First-principles data

With DD-PBE0 on HSE06 geometries, we obtain for La on Hf's site next to interstitial H in monoclinic HfO2 (P21/c) (charge +1, spin 1/2, about C1 symmetry, nucleus: Hf with 7 O at 2.02 to 2.47 Å, 2.05 Å from the atom with the most spin) (remark: the isotropic part lacks core polarization) an isotropic ¹⁷⁷Hf hyperfine coupling a of -21.6 MHz and an axial ¹⁷⁷Hf hyperfine coupling b (A∥ = a + 2b) of -0.95 MHz.